LaNi3Zn2, (110) slab, roughly 12 angstroms thick, using the ordered phase's crystallographic axes | hybrid DFT (HSE06) | DOS within ~0.2 eV of E_F 0.440 states/eV per atom
TaW3Mo2N6 (space group P3m1), Cr incorporated on the Mo sublattice (site 1 of 2), with 25% chromium | DFT (LDA) | DOS within ~0.4 eV of E_F 0.723 states/eV per atom | total spin magnetic moment of the cell 0.000 Bohr magnetons | highest spin moment of any atom 0.000 Bohr magnetons | electron spin polarization in an energy window around E_F 3.77 %
YInSe2 (space group R-3m), Ba incorporated on the Y sublattice, 1/7 substitution | DFT-PBEsol | substitution energy 1.0 eV
In5AlP2As4 (space group P3m1), neutral As vacancy (site 4 of 4), 48-atom supercell | DD-r2SCANH (remark: doubtful) | total spin magnetic moment of the cell 0.500 Bohr magnetons | highest spin moment of any atom 0.058 Bohr magnetons
RuIrCuAl (space group P4mm), (110) surface, 10.1 Å film | MACE-MPA-0 (machine-learned potential) | surface energy γ 2.0 J/m²
Te2SeO7 (space group Pmn21) | HSE06+D3(BJ) (remark: doubtful: it includes the strain energy of another functional's geometry) | formation energy from the elements -0.8 eV/atom
chalcopyrite copper gallium selenide (space group I-42d), Nb incorporated on the Cu sublattice, 1/10 substitution | hybrid DFT (HSE06) | theoretical largest energy gap near the Fermi level 1.136 eV | theoretical energy gap between occupied and unoccupied states 0.091 eV; vs observed: undoped CuGaSe2 (I-42d): band gap 1.6 eV
stannite CZGS (space group I-42m), Cr incorporated on the Cu sublattice, 1/10 substitution | DFT-PBEsol | theoretical largest energy gap near the Fermi level 0.240 eV | theoretical energy gap between occupied and unoccupied states 0.000 eV; vs observed: undoped Cu2ZnGeS4 (stannite, I-42m): band gap 2.25 eV (300 K, direct)
trirutile-type lithium hexafluorogermanate, (100) facet, t_film = 9.2 Å | hybrid DFT (HSE06) | theoretical minimum vertical band gap 5.675 eV
CaNi4O8 (space group R-3m) | hybrid DFT (HSE06) | theoretical largest energy gap near the Fermi level 1.490 eV | theoretical energy gap between occupied and unoccupied states 1.490 eV | highest spin moment of any atom 1.696 Bohr magnetons
CaPd2In7 (space group I4/mmm), neutral In vacancy (5-fold site), 30-atom supercell | r2SCAN+D3(BJ) | DOS within ~0.4 eV of E_F 0.383 states/eV per atom
layered LiMoO2 (space group R-3m), neutral Li vacancy, 28-atom supercell | PBEsol+DMFT | max. long-lived d moment (PM state) 0.214 Bohr magnetons | maximum instantaneous local moment of a d shell 1.623 Bohr magnetons
MgRh2Si (space group Fm-3m), neutral Si-on-Mg antisite, 32-atom cell, from the pure elements | hybrid DFT (HSE06) (remark: doubtful: it includes the strain energy of another functional's geometry) | formation energy 0.8 eV
CaAl2Si2-type BaMg2As2, (11-20) facet, t_film = 11.2 Å | hybrid DFT (HSE06) | theoretical electronic band gap 1.7 eV
WNi2 (space group P6/mmm), (10-10) facet, t_film = 3.5 Å | HISS (remark: doubtful: it includes the strain energy of another functional's geometry) | surface energy γ 2.1 J/m²
CaAuBi2 (space group P4/nmm) | r2SCAN+SOC | formation energy from the elements -0.5 eV/atom
Fe5Pt3PdNi (space group P4mm), (110) surface, 7.5 Å film | DFT (r2SCAN) | DOS within ~0.2 eV of E_F 0.764 states/eV per atom | electron spin polarization in an energy window around E_F -62.27 % | highest spin moment of any atom 3.471 Bohr magnetons
rock-salt dysprosium monosulfide, (110) facet, t_film = 3.9 Å | DFT (r2SCAN) (remark: not the ground state) | surface energy γ 1.0 J/m²
CdHg5Te6 (space group P3m1), neutral Hg vacancy (site 1 of 5), 36 atoms per supercell, pure elements as reference | SevenNet-l3i5 (machine-learned potential) | formation energy 0.8 eV
RuSe2 (ruthenium diselenide) (space group C2/m), nanosheet, 1-layer slab | PBEsol+DMFT | max. long-lived d moment (PM state) 0.000 Bohr magnetons | maximum instantaneous local moment of a d shell 1.486 Bohr magnetons
Ni3In2Se2 (space group R-3m), Fe incorporated on the Ni sublattice, 1/12 substitution | DFT (r2SCAN) | DOS within ~0.4 eV of E_F 0.427 states/eV per atom | electron spin polarization in an energy window around E_F -11.66 % | total spin magnetic moment of the cell 4.946 Bohr magnetons | highest spin moment of any atom 2.753 Bohr magnetons
V2W3N5 (space group Cm), neutral N vacancy (site 4 of 5), 30-atom supercell | DFT (r2SCAN) | mean outward relaxation of the nearest neighbours around the defect -0.020 angstrom | maximum change in position of a host atom 0.040 angstrom
PtPd2Au (space group C2/m), (11-20) facet, t_film = 8.3 Å | DFT-PBEsol | surface energy γ 1.9 J/m²
Ag2In5 (space group I4/mmm), Al substituting for In (site 2 of 3), 1 in 25 | DFT-PBEsol | DOS within ~0.4 eV of E_F 0.395 states/eV per atom